DFT results

tetragonal In1 Pd2 Ti1 (P4/mmm) by DFT (r2SCAN) => calculated band gap 0.00 eV
C8H6N2O2Te4 (P-1), at 1.5 GPa by HISS (remark: doubtful) => calculated smallest direct gap 0.244 eV
Ru3Ir2Ni2 (R-3m), +2% biaxial strain in the (10-10) plane by hybrid DFT (HSE06) => density of states within about 0.2 eV of the Fermi level 0.861 states/eV per atom
triclinic C6H6In2F2O4 (P-1), pressure: 2 GPa by r2SCAN+D3(BJ) (remark: doubtful) => hole mass (harmonic mean over directions) 1.260 m_e